DFT results

formula  symmetry  functional  atomic volume [A^3/atom]
Zn$_{2}$Sc$_{2}$O$_{5}$  C2/c  r2SCAN  12.2
Re(NH3)2O(OH)2·2H2O  C2/m  r2SCAN+rVV10  7.8
SrLa3SbSe4  R3  r2SCAN  29.6
RuIr$_{2}$O$_{7}$  P2$_{1}$/c  r2SCAN+rVV10  11.0
TiFeRh$_{3}$ZnGa$_{2}$  Pmm2  r2SCAN  13.5
CdSiP$_{2}$ chalcopyrite  -  r2SCAN  21.2
Zn$_{3}$InAlN$_{4}$  I$\bar{4}$m2  r2SCAN  13.9
Nb$_{2}$WO$_{8}$  Cm  r2SCAN  14.0